ordered Si₀.₅Ge₀.₅C in No. 187 by GLLB-SC -> calculated smallest direct gap 3.396 eV